Within DFT (r2SCAN), CsTiO6I (P312) (-3% biaxial strain in the (0001) plane) (remark: without LO-TO splitting) is found to have a top zone-centre optical mode of 721 cm-1.